Simulation summary

## Se-site Bi in free-standing 2H-MoSe2 single layer
rev-vdW-DF2 results
remark: such values missed their lab check
(1+/0) donor level above the valence band: -0.17 eV
(1+/0) donor level below the conduction band: 1.67 eV
ε(+1/0) vs. vacuum: -5.71 eV
(0/1-) acceptor level above the valence band: 0.63 eV
(0/1-) acceptor level below the conduction band: 0.86 eV
ε(0/-1) vs. vacuum: -4.90 eV

## Ge dissolved interstitially in a-SiCN:H with 39% H, ensemble mean over amorphous models, lowest-energy site in each
HSE06 on r²SCAN geometries results
remark: not checked against measurements; the glass is a bond-switching model
(2+/0) transition level above the valence band: 1.23 eV

## Ir substituting for Pd in freestanding pentagonal-structured monolayer PdSe2
dielectric-dependent range-separated hybrid r²SCAN results
remark: such values missed their lab check
(1+/0) donor level above the valence band: 0.12 eV
(1+/0) donor level below the conduction band: 2.68 eV
ε(+1/0) vs. vacuum: -6.17 eV
(0/1-) acceptor level above the valence band: 1.69 eV
(0/1-) acceptor level below the conduction band: 1.11 eV
ε(0/-1) vs. vacuum: -4.61 eV

## B-O5Ta2 in C2/c, interstitial C (C_i)
HSE results
remark: a lower state may be missing; the host's gap is unsure; this method missed its lab check
(4+/0) transition level above the valence band: 3.57 eV
(4+/0) transition level below the conduction band: 1.19 eV
(0/2-) transition level above the valence band: 3.96 eV
(0/2-) transition level below the conduction band: 0.80 eV

## O2Zr in P42/nmc, substitutional W on the Zr site (W_Zr)
G₀W₀@r²SCAN + r²SCAN relaxation energies results
remark: spin-orbit coupling matters here, and is left out; less sure for a partly filled d or f shell; the host's gap may be too narrow; not converged with the cell's size; not checked against measurements
(2+/1+) double donor level above the valence band: 3.44 eV

## monoclinic HfO2, substitutional Ni on the Hf site (Ni_Hf), total magnetization (μB): 1 for q = +1, 2 for q = 0
r²SCAN results
remark: the same atoms are lower as another defect; the spin is unsure; this method missed its lab check
(1+/0) donor level above the valence band: 0.50 eV
(1+/0) donor level below the conduction band: 4.09 eV

## wurtzite GaN, N vacancy (V_N), energetically preferred configuration in each charge state
HSE results
remark: not checked against measurements
(1+/0) donor level above the valence band: 3.14 eV
dε(+1/0)/dP, referenced to the VBM: -4 meV/GPa
d(EC − ET)/dp, +1/0 level: 43 meV/GPa

## wurtzite AlN, substitutional B on the Al site paired with substitutional B on the Al site (B_Al–B_Al), energetically preferred configuration in each charge state
DD-r²SCAN results
remark: the pair may not be bound; its two charges lie on unlike sites or axes; not checked against measurements
(1+/0) donor level above the valence band: 1.86 eV
dε(+1/0)/dP, referenced to the VBM: -35 meV/GPa
d(EC − ET)/dp, +1/0 level: 78 meV/GPa

## rutile F2Mg, substitutional Cl on the F site (Cl_F)
G₀W₀@r²SCAN + r²SCAN relaxation energies results
remark: an unsure finite-size correction; the carriers may be the host's own; a charge may not be stable; the host's gap may be too narrow; not converged with the cell's size; not checked against measurements
(2+/1+) double donor level above the valence band: 2.14 eV

## Si-I, B on a lattice site paired with Ga on a lattice site (B_Si–Ga_Si), energetically preferred configuration in each charge state
DD-r²SCAN results
remark: the spin is unsure
(0/1-) acceptor level above the valence band: 0.16 eV
dε(0/-1)/dP, referenced to the VBM: -33 meV/GPa
d(EC − ET)/dp, 0/-1 level: 16 meV/GPa

## rutile SnO2 in P42/mnm, interstitial As
HSE results
remark: a lower state may be missing; an unsure finite-size correction; the host's gap may be too narrow; the guest may have taken a host atom's site; this method missed its lab check
(5+/3+) transition level above the valence band: 1.39 eV
(5+/3+) transition level below the conduction band: 1.47 eV

## β-Ga2O3 in C2/m, substitutional N on the O site (N_O), 4i Wyckoff site, 3 Ga neighbours, mean distance 1.87 Å
r²SCAN with HSE06 band edges results
remark: the host's gap may be too narrow; this method missed its lab check
(1+/0) donor level above the valence band: 1.39 eV
(1+/0) donor level below the conduction band: 2.81 eV
(0/1-) acceptor level above the valence band: 3.03 eV
(0/1-) acceptor level below the conduction band: 1.16 eV
experiment: Ga2O3 (β, C2/m): defect level above the valence band = 0.165 eV (film, for N, acceptor)

## diamond-cubic Ge, Cu on a lattice site (Cu_Ge)
G₀W₀@r²SCAN + r²SCAN relaxation energies results
remark: an unsure finite-size correction; spin-orbit coupling matters here, and is left out; less sure for a partly filled d or f shell; a charge may not be stable; not converged with the cell's size; not checked against measurements
(2-/3-) triple acceptor level above the valence band: 0.76 eV

## 2H-S2W in P63/mmc, substitutional Ir on the W site (Ir_W)
G₀W₀@r²SCAN + r²SCAN+rVV10 relaxation energies results
remark: spin-orbit coupling matters here, and is left out; less sure for a partly filled d or f shell; not converged with the cell's size; not checked against measurements
(1+/0) donor level above the valence band: 0.30 eV
(0/1-) acceptor level above the valence band: 0.83 eV

## V_W in free-standing monolayer 2H-WSe2
r²SCAN+rVV10 + SOC results
remark: such values missed their lab check
(1-/2-) double acceptor level above the valence band: 1.63 eV
(1-/2-) double acceptor level below the conduction band: -0.21 eV
ε(-1/-2) vs. vacuum: -3.46 eV

## cubic SeZn, substitutional B on the Se site (B_Se)
HSE results
remark: the host's gap may be too narrow
(1+/0) donor level above the valence band: 0.71 eV
(1+/0) donor level below the conduction band: 1.72 eV
(0/1-) acceptor level above the valence band: 1.13 eV
(0/1-) acceptor level below the conduction band: 1.29 eV
(1-/2-) double acceptor level above the valence band: 1.90 eV
(1-/2-) double acceptor level below the conduction band: 0.52 eV
experiment: SeZn (F-43m): defect level below the conduction band = 25.6 meV (for B, donor)